crystal  case  functional  remark  ΔEB(O 1s) with respect to the pristine-film O average [eV]
amorphous In-Ga mixed oxide with a molar In-to-Ga ratio of 3:1  O atom (neighbours In at 1.99 Å (which has 4 O), In at 2.05 Å (5 O), In at 2.13 Å (6 O); 2.01 Å from the defect) at an O vacancy (charge +2; the missing O was bonded to 3 In; nearest metals In at 2.2 Å, In at 2.3 Å, In at 2.3 Å, In at 3.6 Å and In at 3.6 Å)  LAK ΔSCF on r2SCAN geometries  not checked against measurements; a learned potential made the glass; without the cell's charged background, about 0.2 eV higher per unit of positive charge  0.19